Simulation summary

* TS of the protolysis Ta(CH<sub>3</sub>O)<sub>2</sub>I<sub>3</sub>(g) + CH<sub>3</sub>OH(g) → Ta(CH<sub>3</sub>O)<sub>3</sub>I<sub>2</sub>(g) + HI(g), singlet PES: ωB97X-D3(BJ) r_H–I (forming bond) 2.04 angstrom, Mayer bond order of the incipient H···I bond 0.47
* the transition state of the gas-phase silylation MoI4 + SiH2Cl2 → Mo(SiHCl2)I3 + HI, triplet path: ωB97X-V r_H–I (forming bond) 1.84 angstrom, Mayer bond order of the incipient H···I bond 0.47
* gas-phase addition of HI to MoO<sub>2</sub>(acac)2 giving MoO(acac)2(OH)I, acac: acetylacetonate: ωB97X-D3(BJ) H–I distance in the product (broken bond) 3.46 angstrom, Mayer bond order (MBO) of the cleaved H–I bond in the product 0.00, Mo-I distance in the product (new bond) 2.70 angstrom, Mayer bond order of the new Mo-I bond in the product 1.14, H-O distance in the product (new bond) 0.97 angstrom, Mayer bond order of the new H-O bond in the product 0.91
* TS of the protolysis HfI<sub>4</sub>(g) + CH<sub>3</sub>CH<sub>2</sub>OH(g) → Hf(CH<sub>3</sub>CH<sub>2</sub>O)I<sub>3</sub>(g) + HI(g), singlet PES: ωB97X-D3(BJ) r_H–I (forming bond) 1.72 angstrom, Mayer bond order of the incipient H···I bond 0.76